First-principles data

TASK gives an N vacancy near the interface of Si2N2O on Si(001) (2.4 Å into the amorphous Si2N2O from interface 1, at a site bonded to 3 Si) (remark: one site in one model; the defect moves or rebonds away from this site; the same calculation in HSE06 missed its lab check) a +1/-1 trap level above the silicon valence band edge of 0.98 eV.